PtSeS [Pm, no. 6], ordering with Pm symmetry, 46% of pairs unlike; r²SCAN+D3(BJ); energy difference ΔE with respect to the P2/m arrangement having 67% dissimilar-atom pairs 5.727 meV per atom
Pt2Cu3Au3 [P2/m], P2/m order with 53% unlike pairs; SevenNet-0 (machine-learned potential); energy difference ΔE with respect to the P2/m arrangement having 67% dissimilar-atom pairs 34.93 meV per atom